Computed values

Calculations on PtIrRuTi (Pmmm, orthorhombic) with DFT-r2SCAN yield a modulus of the ruthenium nuclear quadrupole coupling e²Qq/h of 14.3 MHz, a highest-frequency Ru NQR line of 3.98 MHz, an EFG tensor eigenvalue Vzz for Ir of -4.44 ×10²¹ V/m², an Ir-site field-gradient asymmetry parameter of 0.45, a modulus of the iridium nuclear quadrupole coupling e²Qq/h of 87.7 MHz and a highest-frequency Ir NQR line of 45.3 MHz.

With DFT-r2SCAN, we obtain for Ga2Zn2Au2Mg (C2/m, monoclinic) a modulus of the gold nuclear quadrupole coupling e²Qq/h of 127 MHz and a highest-frequency Au NQR line of 63.5 MHz.

With DFT-r2SCAN, we obtain for ZnAu2NiBa8 (P2/m, monoclinic) a modulus of the gold nuclear quadrupole coupling e²Qq/h of 28.6 MHz, a highest-frequency Au NQR line of 14.9 MHz and a Zn-site field-gradient asymmetry parameter of 0.67.

Calculations on AuPd4Ba2Sb3 (P-4m2, tetragonal) with DFT-r2SCAN yield a modulus of the gold nuclear quadrupole coupling e²Qq/h of 209 MHz and a highest-frequency Au NQR line of 104 MHz.

With r2SCAN+rVV10, we obtain for Zn2HgRb2Se4 (C2/m, monoclinic) a modulus of the mercury nuclear quadrupole coupling e²Qq/h of 421 MHz and a highest-frequency Hg NQR line of 211 MHz.

Calculations on Al3IrCa2 (R-3m, rhombohedral) with DFT-r2SCAN yield a modulus of the iridium nuclear quadrupole coupling e²Qq/h of 18.1 MHz and a highest-frequency Ir NQR line of 9.07 MHz.

Calculations on In12Ir6Sr (R-3m, rhombohedral) with DFT-r2SCAN yield a modulus of the iridium nuclear quadrupole coupling e²Qq/h of 94.3 MHz and a highest-frequency Ir NQR line of 49.0 MHz.

With r2SCAN+rVV10, we obtain for SnAu2BaTe4 (I222, orthorhombic) a modulus of the gold nuclear quadrupole coupling e²Qq/h of 491 MHz and a highest-frequency Au NQR line of 247 MHz.

With DFT-r2SCAN, we obtain for AlAuZr (Pnma, orthorhombic) a modulus of the gold nuclear quadrupole coupling e²Qq/h of 167 MHz and a highest-frequency Au NQR line of 84.4 MHz.

Calculations on AuCuS (Cmcm, orthorhombic) with DFT-r2SCAN yield a modulus of the gold nuclear quadrupole coupling e²Qq/h of 556 MHz and a highest-frequency Au NQR line of 279 MHz.

With DFT-r2SCAN, we obtain for TaNb14Ir (Cmmm) a modulus of the iridium nuclear quadrupole coupling e²Qq/h of 57.2 MHz and a highest-frequency Ir NQR line of 30.4 MHz.

With DFT-r2SCAN, we obtain for AuBaGe (P63/mmc, hexagonal) a modulus of the gold nuclear quadrupole coupling e²Qq/h of 407 MHz and a highest-frequency Au NQR line of 203 MHz.

With DFT-r2SCAN, we obtain for InCdAuCa (Cmc21, orthorhombic) a modulus of the gold nuclear quadrupole coupling e²Qq/h of 217 MHz and a highest-frequency Au NQR line of 108 MHz.

With DFT-r2SCAN, we obtain for La2Rh3AuSn4 (P-4m2) a modulus of the gold nuclear quadrupole coupling e²Qq/h of 53.6 MHz and a highest-frequency Au NQR line of 26.8 MHz.

Calculations on PtIr2V (P4/mmm, tetragonal) with DFT-r2SCAN yield a modulus of the iridium nuclear quadrupole coupling e²Qq/h of 101 MHz, a highest-frequency Ir NQR line of 51.2 MHz, an EFG tensor eigenvalue Vzz for Pt of -2.08 ×10²¹ V/m² and a Pt-site field-gradient asymmetry parameter of 0.00.

With DFT-r2SCAN, we obtain for Y3FeGa3Sn2 (P-62m) a modulus of the gallium nuclear quadrupole coupling e²Qq/h of 37.1 MHz, a highest-frequency Ga NQR line of 18.6 MHz, an EFG tensor eigenvalue Vzz for Sn of -15.9 ×10²¹ V/m² and a Sn-site field-gradient asymmetry parameter of 0.05.

Calculations on IrNiZr2 (Pmn21, orthorhombic) with DFT-r2SCAN yield a modulus of the iridium nuclear quadrupole coupling e²Qq/h of 434 MHz and a highest-frequency Ir NQR line of 231 MHz.

Calculations on OsLiCsCl6 (P312, trigonal) with r2SCAN+rVV10 yield a modulus of the lithium nuclear quadrupole coupling e²Qq/h of 0.017 MHz, an EFG tensor eigenvalue Vzz for Os of -40.3 ×10²¹ V/m², an Os-site field-gradient asymmetry parameter of 0.00, a modulus of the osmium nuclear quadrupole coupling e²Qq/h of 839 MHz and a highest-frequency Os NQR line of 419 MHz.

With DFT-r2SCAN, we obtain for BaAu2Zn (R-3m) a modulus of the gold nuclear quadrupole coupling e²Qq/h of 305 MHz and a highest-frequency Au NQR line of 153 MHz.

Calculations on ZnAu2LaSi (I-4m2, tetragonal) with DFT-r2SCAN yield a modulus of the gold nuclear quadrupole coupling e²Qq/h of 165 MHz and a highest-frequency Au NQR line of 89.7 MHz.

Calculations on Y2PdAuGa4 (Amm2) with DFT-r2SCAN yield a modulus of the gold nuclear quadrupole coupling e²Qq/h of 107 MHz and a highest-frequency Au NQR line of 54.7 MHz.

With DFT-r2SCAN, we obtain for Sn6Ir4Zr (I-42m, tetragonal) a modulus of the iridium nuclear quadrupole coupling e²Qq/h of 108 MHz and a highest-frequency Ir NQR line of 54.8 MHz.

With DFT-r2SCAN, we obtain for Zn2AgSr3Ba3 (P-62m, hexagonal) a modulus of the zinc nuclear quadrupole coupling e²Qq/h of 5.47 MHz and a highest-frequency Zn NQR line of 1.64 MHz.

With r2SCAN+rVV10, we obtain for NaAuBr4·2H2O (Pnma, orthorhombic) a modulus of the gold nuclear quadrupole coupling e²Qq/h of 27.4 MHz and a highest-frequency Au NQR line of 14.0 MHz.